Calculated properties

a mean-field microkinetic model on r2SCAN+rVV10//rev-vdW-DF2 (worse than guessing on published processes) predicts that thermal ALD of CuAl on Al/Cu-terminated η2-CuAl(001) (axes b < c < a) from [Cu(Me-amd)]2, then Al(CH3)3, then H2 (doses: 10 Pa for 2 s then 100 Pa for 10 s then 100 Pa for 10 s, with 5 s purges, Me-amd: N,N'-dimethylacetamidinate) (remark: this model missed its lab check; growth from the precursor alone may be false; the precursor already loosens a ligand as it lands; the model has no sink for the precursor's carbon, so any that stays limits growth; saturation is unsure, as dense layers rebuild the surface; self-limited growth, off the film's composition) has a net number of Al atoms deposited per unit area per cycle at 100 °C of 0.030 atoms/nm² and a net number of Cu atoms deposited per unit area per cycle at 100 °C of 0.33 atoms/nm².
a mean-field microkinetic model on RPBE//rev-vdW-DF2 (worse than guessing on published processes) gives thermal ALD of ZrAl3 on Al-terminated D023-ZrAl3(110) from ZrBr4, then Al(CH3CH(CH2)CH3)3 (doses: 10 Pa for 2 s then 100 Pa for 10 s, with 5 s purges) (remark: this model missed its lab check; no growth of ZrAl3; that may be false, as this functional puts deposition too far uphill) a net number of Al atoms deposited per unit area per cycle at 100 °C of 0.036 atoms/nm² and a net number of Zr atoms deposited per unit area per cycle at 100 °C of 0.018 atoms/nm².
a mean-field microkinetic model on rev-vdW-DF2 (worse than guessing on published processes) predicts that Ni(CO)4/Al(CH3)3/H2 thermal ALD of Ni2Al3 (dosed in that order) on Al-terminated Ni2Al3(10-11) (doses: 10 Pa for 2 s then 100 Pa for 10 s then 100 Pa for 10 s, with 5 s purges) (remark: this model missed its lab check; growth from the precursor alone may be false; the model has no sink for the precursor's carbon, so any that stays limits growth; saturation is unsure, as dense layers rebuild the surface; no growth of Ni2Al3, with solid C favoured; that may be false, as this functional puts deposition too far uphill; not yet steady) has a net number of Al atoms deposited per unit area per cycle at 100 °C of 0.015 atoms/nm², a net number of Ni atoms deposited per unit area per cycle at 100 °C of 0.025 atoms/nm², a net number of Al atoms deposited per unit area per cycle at 200 °C of 0.030 atoms/nm² and a net number of Ni atoms deposited per unit area per cycle at 200 °C of 0.00 atoms/nm².
a mean-field microkinetic model on rev-vdW-DF2 (worse than guessing on published processes) gives Ti(CH3)Cl3/Al(CH3)2Cl/H2 thermal ALD of Al3Ti (dosed in that order) on Al-terminated Al3Ti(110) (doses: 10 Pa for 2 s then 100 Pa for 10 s then 100 Pa for 10 s, with 5 s purges) (remark: this model missed its lab check; growth from the precursor alone may be false; the model has no sink for the precursor's carbon, so any that stays limits growth; saturation is unsure, as dense layers rebuild the surface; self-limited growth, off the film's composition, with solid TiC favoured) a net number of Al atoms deposited per unit area per cycle at 300 °C of 0.94 atoms/nm² and a net number of Ti atoms deposited per unit area per cycle at 300 °C of 1.6 atoms/nm².